Pd2Pt2Ni7 in C2/m by EAM (force field) => compression modulus 177 GPa